DFT results

With r2SCAN, we obtain for Ca2Au4Zn3 (Cmce) a Ca 3d projected DOS at the Fermi level (states/eV per Ca atom) of 0.37, an Au 5d projected DOS at the Fermi level (states/eV per Au atom) of 0.055 and a Zn 3d projected DOS at the Fermi level (states/eV per Zn atom) of 0.006.

Calculations on NiPt5 (P4/mmm) with r2SCAN yield a Ni 3d projected DOS at the Fermi level (states/eV per Ni atom) of 0.81 and a Pt 5d projected DOS at the Fermi level (states/eV per Pt atom) of 1.01.

Calculations on Mn4RhS8 (manganese rhodium sulfide) (C2/m) with r2SCAN yield a Mn 3d projected DOS at the Fermi level (states/eV per Mn atom) of 0.12, a Rh 4d projected DOS at the Fermi level (states/eV per Rh atom) of 0.11 and a S 3p projected DOS at the Fermi level (states/eV per S atom) of 0.083.

With r2SCAN, we obtain for Sc5Ga2Si (scandium gallium silicide) (I4/mcm) a Sc 3d projected DOS at the Fermi level (states/eV per Sc atom) of 1.08, a Ga 4s projected DOS at the Fermi level (states/eV per Ga atom) of 0.015, a Ga 4p projected DOS at the Fermi level (states/eV per Ga atom) of 0.22 and a Si 3p projected DOS at the Fermi level (states/eV per Si atom) of 0.061.

Calculations on the Fe-Pt-Cu compound FePt5Cu2 (I4/mmm) with r2SCAN yield a Fe 3d projected DOS at the Fermi level (states/eV per Fe atom) of 0.38, a Pt 5d projected DOS at the Fermi level (states/eV per Pt atom) of 0.53 and a Cu 3d projected DOS at the Fermi level (states/eV per Cu atom) of 0.20.

With r2SCAN, we obtain for Ag6InSb (silver indium antimonide) (P4/mmm) an Ag 4d projected DOS at the Fermi level (states/eV per Ag atom) of 0.045, an In 5s projected DOS at the Fermi level (states/eV per In atom) of 0.12, an In 5p projected DOS at the Fermi level (states/eV per In atom) of 0.48, a Sb 5s projected DOS at the Fermi level (states/eV per Sb atom) of 0.049 and a Sb 5p projected DOS at the Fermi level (states/eV per Sb atom) of 0.51.

With r2SCAN, we obtain for the V-Rh-Pd compound V2Rh3Pd (Cmmm) a V 3d projected DOS at the Fermi level (states/eV per V atom) of 0.96, a Rh 4d projected DOS at the Fermi level (states/eV per Rh atom) of 0.45 and a Pd 4d projected DOS at the Fermi level (states/eV per Pd atom) of 0.34.

With r²SCAN+rVV10, we obtain for SnN2Te2 (C2/m) a Sn 5s projected DOS at the Fermi level (states/eV per Sn atom) of 0.096, a Sn 5p projected DOS at the Fermi level (states/eV per Sn atom) of 0.010, a N 2p projected DOS at the Fermi level (states/eV per N atom) of 0.001, a Te 5s projected DOS at the Fermi level (states/eV per Te atom) of 0.002 and a Te 5p projected DOS at the Fermi level (states/eV per Te atom) of 0.53.

With r2SCAN, we obtain for Ba2PdCu3Ge4 (barium palladium copper germanide) (P-4m2) a Ba 5d projected DOS at the Fermi level (states/eV per Ba atom) of 0.53, a Pd 4d projected DOS at the Fermi level (states/eV per Pd atom) of 0.35, a Cu 3d projected DOS at the Fermi level (states/eV per Cu atom) of 0.15, a Ge 4s projected DOS at the Fermi level (states/eV per Ge atom) of 0.055 and a Ge 4p projected DOS at the Fermi level (states/eV per Ge atom) of 0.59.

With r2SCAN, we obtain for Sr2LaIrO6 (strontium lanthanum iridium oxide) (P21/c) a Sr 4d projected DOS at the Fermi level (states/eV per Sr atom) of 0.031, a La 5d projected DOS at the Fermi level (states/eV per La atom) of 0.082, a La 4f projected DOS at the Fermi level (states/eV per La atom) of 0.028, an Ir 5d projected DOS at the Fermi level (states/eV per Ir atom) of 1.26 and an O 2p projected DOS at the Fermi level (states/eV per O atom) of 0.13.

With r2SCAN, we obtain for the Sr-Cu-Sn compound SrCu4Sn2 (I4/mcm) a Sr 4d projected DOS at the Fermi level (states/eV per Sr atom) of 0.32, a Cu 3d projected DOS at the Fermi level (states/eV per Cu atom) of 0.10, a Sn 5s projected DOS at the Fermi level (states/eV per Sn atom) of 0.038 and a Sn 5p projected DOS at the Fermi level (states/eV per Sn atom) of 0.48.

With r2SCAN, we obtain for the Hf-Ti-Al compound HfTi4Al (Cmmm) a Hf 5d projected DOS at the Fermi level (states/eV per Hf atom) of 1.07, a Ti 3d projected DOS at the Fermi level (states/eV per Ti atom) of 1.31 and an Al 3p projected DOS at the Fermi level (states/eV per Al atom) of 0.20.